{"formula": "Hf1 N4 V1 Zr2", "sg": "Pmm2, orthorhombic", "xc": "r2SCAN meta-GGA", "energy of formation [eV per atom]": -1.81}
{"formula": "Ba2 O6 Pb1 Sn1", "sg": "P4/mmm, tetragonal", "xc": "DFT (PBEsol)", "remark": "doubtful", "density of states within about 0.2 eV of the Fermi level [states/eV per atom]": 0.045}
{"formula": "InGaS2", "case": "sheet, -3% biaxial strain in its plane", "xc": "HSE06@PBE", "remark": "doubtful", "ionization potential [eV]": 7.07}
{"formula": "N6 Nb3 Ta1 V2", "sg": "P3m1, trigonal", "case": "+1.5% biaxial strain in the (0001) plane", "xc": "DFT-LDA", "calculated band gap [eV]": 0.00}
{"formula": "Al1 In1 O3", "sg": "P6_3/mmc, hexagonal", "xc": "DFT (PBEsol)", "lowest optical phonon at the zone centre (negative if imaginary) [cm⁻¹]": 91.03, "mean electronic relative permittivity": 3.954, "long-wavelength refractive index (mean over directions)": 1.988, "birefringence (extraordinary less ordinary index)": -0.051}
{"formula": "Fe2B", "sg": "I4/mcm", "case": "no spin", "xc": "DFT-LDA", "lattice constant a [Å]": 4.897, "lattice constant c [Å]": 4.063, "density [g/cm³]": 8.350, "mean distance to the nearest neighbour [Å]": 2.077, "measured": "Fe2B (CuAl2 type (C16), I4/mcm): a = 5.1, c = 4.24 Å; Fe2B (tetragonal, I4/mcm): density 7.3 g/cm³"}
{"formula": "bismuth(III) telluride (Bi2Te3)", "sg": "R-3m, rhombohedral", "case": "+1% biaxial strain in the (0001) plane, other dimensions held", "xc": "CHGNet 0.3.0+D3(BJ) (machine-learned potential)", "energy relative to the unstrained cell [meV/atom]": 1.538, "mean in-plane stress, positive in tension [GPa]": 0.682}
{"formula": "Sc3AlN4", "sg": "R-3m", "case": "+1% uniaxial strain along [11-20]", "xc": "DFT (PBE)", "calculated smallest direct gap [eV]": 1.493}
{"formula": "O5 Sb1 Ta1", "sg": "Amm2, orthorhombic", "xc": "MACE-MPA-0 (machine-learned potential)", "volume [Å³ per atom]": 14.2}
{"formula": "ZrSnSe4", "sg": "P2/m", "case": "-3% biaxial strain in the (100) plane", "xc": "PBE+D3(BJ)", "volume [Å³ per atom]": 24.5}
{"formula": "WMoSe6", "sg": "P4/mmm", "xc": "PET-OMAD-S (machine-learned potential)", "bulk modulus [GPa]": 80}
{"formula": "Mg1 Te3 Zn2", "sg": "Imm2, orthorhombic", "case": "+3% biaxial strain in the (001) plane, other dimensions held", "xc": "HSE06+D3(BJ)-ATM", "calculated band gap [eV]": 2.16}